Calculated properties

(001)-oriented orthorhombic magnesium tin nitride surface by r²SCAN (remark: may be polar) => γ$_{surf}$ 2.2 J/m^2
(101)-oriented Ni$_{2}$PrCaO$_{6}$ surface in P2$_{1}$/m by r²SCAN => γ$_{surf}$ 1.5 J/m^2
(01-12)-oriented ZnPbF$_{6}$ surface in R-3 by r²SCAN => γ$_{surf}$ 0.4 J/m^2
(110)-oriented antiperovskite InSc$_{3}$N surface by r²SCAN => γ$_{surf}$ 1.9 J/m^2
(110)-oriented Mn$_{23}$C$_{6}$ surface in Fm-3m by r²SCAN => γ$_{surf}$ 1.9 J/m^2
Cu3NbO4 in I-42m, (112) surface by r²SCAN (remark: perhaps lowered by a distortion) => γ$_{surf}$ 0.3 J/m^2
(021)-oriented SnSr$_{3}$S$_{4}$ surface in Pmmm by r²SCAN => γ$_{surf}$ 0.5 J/m^2
(0001)-oriented Ta$_{3}$NiS$_{6}$ surface in P6$_{3}$22, another cut by r²SCAN => γ$_{surf}$ 0.6 J/m^2
TmPt2B (thulium platinum boride) in P6_222, no. 180, (11-20) surface plane by r²SCAN => γ$_{surf}$ 1.8 J/m^2
(21-30)-oriented NiAs-type cobalt arsenide surface by r²SCAN+rVV10 => γ$_{surf}$ 1.6 J/m^2
(10-11)-oriented AlFe$_{8}$Ta$_{2}$Ti surface in P3m1 by r²SCAN => γ$_{surf}$ 2.6 J/m^2
(110)-oriented fluorite calcium fluoride surface by r²SCAN => γ$_{surf}$ 0.7 J/m^2; vs lab value: CaF2 (fluorite, Fm-3m): surface energy = 0.45 J/m² (controlled cleavage)